DFT results

According to ωB97M-V with measured sublimation enthalpies, the reaction Mo(CH2CHCH2)Cp(CO)2(g) + 1/8 (CH3)3CNH2(g) → Mo(s) + 11/4 CH3CCH(g) + 1/8 CH3CN(g) + 2 CO(g) (remark: this method missed its lab check) has a ΔH_rxn(298 K) of 4.38 eV.